First-principles data

When the (101) surface of RuSn2 (I4/mcm) (4.2 Å film) is calculated with PBEsol, the γ_surf is 1.14 J/m2. We ran PW91 on the (001) surface of beta-MoB (Cmcm) (9.2 Å film) (remark: doubtful: it includes the strain energy of another functional's geometry) and found that its γ_surf is 3.49 J/m2. We ran PBE on the (001) scheelite-type zirconium(IV) silicate surface (5.2 Å film) (remark: doubtful: it includes the strain energy of another functional's geometry) and found that its γ_surf is 0.84 J/m2. We ran PW91 on the (0001) hexagonal Ag3Au surface (No. 194) (7.2 Å film) (remark: doubtful: it includes the strain energy of another functional's geometry) and found that its γ_surf is 0.75 J/m2. We ran LDA on the (100) orthorhombic As3In5Sb2 surface (No. 44) (4.5 Å film) (remark: doubtful: it includes the strain energy of another functional's geometry) and found that its γ_surf is 0.50 J/m2. We ran PBEsol+U on the (100) orthorhombic O4RuTi surface (No. 65) (6.5 Å film) (remark: doubtful: it includes the strain energy of another functional's geometry) and found that its γ_surf is 1.05 J/m2. When the (110) orthorhombic CdSb4Zn surface (No. 22) (4.6 Å film) is calculated with PET-OMat-S (machine-learned potential), the γ_surf is 0.28 J/m2. When the (001) cubic CoNi surface (No. 227) (5.2 Å film) is calculated with rev-vdW-DF2 (remark: doubtful: it includes the strain energy of another functional's geometry), the γ_surf is 2.77 J/m2. When the (110) tetragonal Cd2SSe surface (No. 123) (8.2 Å film) is calculated with MACE-MPA-0 (machine-learned potential), the γ_surf is 0.23 J/m2. We ran PBEsol on the (111) cuprite-type disilver oxide surface (10.9 Å film) and found that its γ_surf is 0.60 J/m2. When the (110) tetragonal Hf2NiRu surface (No. 123) (4.5 Å film) is calculated with PBE, the γ_surf is 1.66 J/m2. We ran PBE+D3(BJ) on the (110) surface of zinc-blende GaBi (F-43m) (9.1 Å film) (remark: doubtful: it includes the strain energy of another functional's geometry) and found that its γ_surf is 0.50 J/m2. When the (001) CsGaS2-mC16 surface (No. 15) (13.8 Å film) is calculated with PBE, the γ_surf is 0.36 J/m2. When the (100) monoclinic O3Sn2Zn surface (No. 12) (4.4 Å film) is calculated with r²SCAN, the γ_surf is 0.63 J/m2. We ran PBE on the (100) tetragonal LaPd2Sb2 surface (No. 129) (7.1 Å film) and found that its γ_surf is 0.76 J/m2. When the (100) orthorhombic CSi3 surface (No. 31) (8.4 Å film) is calculated with PW91 (remark: doubtful: it includes the strain energy of another functional's geometry), the γ_surf is 1.22 J/m2.